* ScAl4Sb3P2 [P1, triclinic]: r2SCAN meta-GGA hole eff. mass (directional harmonic avg.) 0.736 m_0, G_H 24.86 GPa, Young's modulus E in the Hill approximation 65.84 GPa, ω_max(Γ) of the simulation cell 401.0 cm^-1, E_mix (ref. ScAl4P5 and ScAl4Sb5, both I-4) 40.02 meV per atom, Poisson's ratio (Hill) 0.324
* Sc2GaAlN4 [P4/mmm, tetragonal]: PET-MAD-S 1.6 (machine-learned potential) average volume per atom 10.2 Å³/atom
* GaAlB2As3P [Pm]: PET-OMat-S (machine-learned potential) bulk modulus 89 GPa
* MgHgSe2 [P3m1]: SOGGA11 (remark: without LO-TO splitting) top zone-centre optical mode 298 cm^-1